According to r2SCAN, a neutral O vacancy (site 2 of 4) in HfSn2GeO8 in Imm2 (36-atom cell) has a mean outward displacement of first-shell atoms from the defect site of -0.053 angstrom and a maximum change in position of a host atom of 0.363 angstrom.

According to rev-vdW-DF2, GeSb2Se4 in R3m (remark: doubtful: the gap is so narrow that the bands may be inverted) has a harmonic mean of the directional hole effective masses of 0.161 m₀.

At the PBEsol level, Sb substituting for Ge in SnSiGe2 in I-42d (1 in 16) (remark: doubtful: it includes the strain energy of another functional's geometry) shows a substitution energy E_sub of 0.67 eV.

According to r2SCAN, monoclinic Zn2CdHg3Te6 in Cm, monoclinic has an average distance between Zn and its 4 nearest neighbours of 2.674 angstrom and an average distance between Cd and its 4 nearest neighbours of 2.816 angstrom.

At the PBEsol level, the point defect Al_Zn (site 1 of 2) in rhombohedral Zn2HfSnO6 in R3, rhombohedral (1 in 8) shows a cell parameter a of 5.267 angstrom, a lattice constant c of 14.18 angstrom, a mean dopant-site bond length (CN = 3) of 1.887 angstrom and a per-atom volume change ΔV/V0 of -0.214 %.

At the PBEsol level, orthorhombic ordered Sc0.5Ga0.5N(010) in Pmc21, orthorhombic (17.8 Å film) shows an ionization potential (IP) of 3.89 eV.

At the PBE+D3(BJ) level, monoclinic W2ReS6 in Cm, monoclinic shows a ΔEf of -0.75 eV per atom.

At the LDA level, monoclinic ordered GeS0.5Se0.5(010) in Cm, monoclinic (5.8 Å film) shows an electron affinity χ of 4.55 eV.

According to r2SCAN, bcc potassium(111) (7.6 Å film) has a mean density of states in a window of roughly ±0.2 eV centred on EF of 0.847 states/eV per atom.

According to PET-OMat-S (machine-learned potential), the (101) surface of theta-Al2Cu in I4/mcm (5.6 Å film) has a surface formation energy of 1.07 J/m^2.

According to PBE+D3(BJ), trigonal Cu5ZnS4Te2 in P3m1, trigonal has a ΔEf of -0.18 eV per atom.

At the PBE+D3(BJ) level, rhombohedral NaSbSeTe(11-20) in R3m, rhombohedral (6.3 Å film) (remark: doubtful: it includes the strain energy of another functional's geometry) shows a surface formation energy of 0.68 J/m^2.

At the LDA level, monoclinic SnGe2SiO8 in P2, monoclinic shows a calculated bandgap of 1.54 eV.

At the BLYP level, the (110) face of cubic triiron silicide (Fe3Si) in Fm-3m, cubic (5.9 Å film) (remark: doubtful: it includes the strain energy of another functional's geometry) shows a surface formation energy of 1.60 J/m^2.

At the r2SCAN level, the neutral point defect V_Sn in cubic Ba2ZrSnO6 in Fm-3m, cubic (40-atom cell) (remark: doubtful: the moment doesn't fit the electron count, so bands are partly filled on this k-mesh) shows a net μ_spin per cell of 3.341 μB and a highest spin moment of any atom of 0.478 μB.

At the WC level, tetragonal In2Ga in I4/mmm, tetragonal shows a mean density of states in a window of roughly ±0.2 eV centred on EF of 0.395 states/eV per atom and a mean magnitude of the group velocity on the Fermi surface of 11.44 10⁵ m/s.

According to PBE, the (001) face of orthorhombic copper(II) sulfide (CuS) in Cmcm, orthorhombic (21.1 Å film) (remark: doubtful: it includes the strain energy of another functional's geometry) has a surface formation energy of 0.79 J/m^2.

According to SevenNet-0+D3(BJ) (machine-learned potential), trigonal AlInI6O18 in P3, trigonal has an aggregate shear-wave velocity VS of 1.750 km/s and a Debye temperature from elastic constants of 235.4 K.

At the HSE06 level, the (11-20) surface of SnSi3C4 in P3m1 (6.4 Å film) shows an electron affinity χ of 4.05 eV.

According to AM05, the (100) face of monoclinic niobium diarsenide (NbAs2) in C2/m, monoclinic (16.3 Å film) has a work function φ of 4.45 eV.

At the r2SCAN level, the point defect Y_Sr in tetragonal Sr2ZnN2 in I4/mmm, tetragonal (1 in 10) shows a net μ_spin per cell of 0.999 μB and a highest spin moment of any atom of 0.110 μB.

At the PET-OMat-S+D3(BJ) (machine-learned potential) level, monoclinic BiSbSeTe2 in Pm, monoclinic shows a Voigt–Reuss–Hill shear modulus of 17.91 GPa, a Hill Young's modulus EH of 46.33 GPa and a ν_VRH of 0.293.

According to revPBE+D3(BJ), the (11-20) face of trigonal magnesium germanium nitride (MgGeN2) in P3m1, trigonal (6.4 Å film) has an electron affinity χ of 3.49 eV.

At the PET-OMat-S (machine-learned potential) level, the point defect Se_P in trigonal ordered GaP0.5As0.5 in P3m1, trigonal (1 in 9) shows a substitution energy E_sub of 0.02 eV.